{"formula": "Ag10Si3S11", "sg": "P-1", "xc": "r²SCAN", "formation enthalpy [eV atom⁻¹]": -0.40}
{"formula": "Ba2Cu2PaSe5", "sg": "C2/m", "xc": "r2SCAN+rVV10", "formation enthalpy [eV atom⁻¹]": -1.58}